r²SCAN+rVV10 gives C4H5LiO2 (C2/c) a hole DOS mass mdh of 2.7 m_0, an effective density of states in the valence band at room temperature of 1.1e+20 cm⁻³ and a VB1–VB2 splitting of 0.18 eV. r²SCAN+rVV10 predicts that copper metasilicate (Pmma) has a hole DOS mass mdh of 10 m_0, an effective density of states in the valence band at room temperature of 8.5e+20 cm⁻³ and a spacing between the uppermost valence band and the next one of like spin of 0.06 eV. r²SCAN+rVV10 predicts that Bi1 Br6 Y1 (C2) has a hole DOS mass mdh of 4.8 m_0, an effective density of states in the valence band at room temperature of 2.6e+20 cm⁻³ and a VB1–VB2 splitting of 0.19 eV. r²SCAN+rVV10 predicts that F3 O1 Sb1 (P-1) has a hole DOS mass mdh of 11 m_0, an effective density of states in the valence band at room temperature of 9.7e+20 cm⁻³ and a VB1–VB2 splitting of 0.01 eV.